Simulation summary

orthorhombic Au₃KSn₃ (#59); DFT-r2SCAN; E_f: -0.27 eV/atom
trigonal AgCuIr₃Ru₅ (#156); DFT-HSE06 (remark: doubtful); E_f: 0.17 eV/atom
tetragonal LaOSe₂Te (#129); SevenNet-0 (machine-learned potential); E_f: -1.57 eV/atom
tetragonal MnNb₂Pd (#123); TM (remark: doubtful: it includes the strain energy of another functional's geometry); E_f: -0.16 eV/atom
monoclinic CaGa₄Pd₂Si₂Sr (#5); DFT-HSE06; E_f: -0.63 eV/atom
Sc2ZrNiCu2Al2Ga (Amm2); DFT (LDA) (remark: doubtful: it includes the strain energy of another functional's geometry); E_f: -0.55 eV/atom
Sr4Li3AgTe4F4 (I-42m); GAM (remark: doubtful: it includes the strain energy of another functional's geometry); E_f: -1.99 eV/atom
RuPd2Ni3GeSi2 (Amm2); DFT-r2SCAN; E_f: -0.46 eV/atom